Na on GaAs(110)
functional: r2SCAN
interface energy: -0.73 J/m2

Ta5Si3 on Si(001), with Sc segregation
functional: r2SCAN
interface energy: 1.15 J/m2

TiSi2 on Si(001), with Zn segregation
functional: r2SCAN
interface energy: 1.49 J/m2

PtSi on Si(001), with segregated B
functional: r2SCAN
interface energy: 0.93 J/m2

Ti3Ir on AlP(001)
functional: r2SCAN
interface energy: 0.47 J/m2

TaC on Ga2AsP(110)
functional: r2SCAN
interface energy: 1.11 J/m2

IrTe2 on GaSb(001)
functional: r2SCAN
interface energy: 0.64 J/m2

Pt2Si on InGaP2(110)
functional: r2SCAN
interface energy: 0.68 J/m2